According to HSE06-D3(BJ) on r2SCAN+rVV10 geometries, a GaS monolayer on a polar CuGaP2Se6 monolayer (√3×√3 GaS on the Cu side of the 1×1 polar layer, rotated 30°, polar layer strained to match and polarized toward the interface) (remark: not checked against measurements) has an electrostatic potential difference (top vacuum minus bottom vacuum) of 0.313 V.
At the HSE06-D3(BJ) on r2SCAN+rVV10 geometries level, 1L H-WTe2 on polar 1L CuInP2S6 (√3×√3 on 1×1 cells, rotated by 30°, the polar layer strained to fit, the polar layer's dipole towards H-WTe2, which lies on its side with the Cu) (remark: not checked against measurements) shows an electrostatic potential difference (top vacuum minus bottom vacuum) of 0.625 V.